Calculated properties

A surface Co atom (bonded to 7 Si, and to Mo of the adsorbate; 0.5 Å below the adsorbate-free surface's top heavy atom) beside intact adsorbed MoO2Cl2 on bare CoSi2(111), ending in a Si-Co-Si trilayer (coverage 0.91 per nm²) was studied in r²SCAN+rVV10 (remark: partly dissociated, with a bond stretched by over 18%), where its shortest Co-Si bond distance equals 2.32 Å, its d_max(Co–Si) equals 2.43 Å and its substrate–adsorbate bond distance d(Co–Mo) equals 2.51 Å.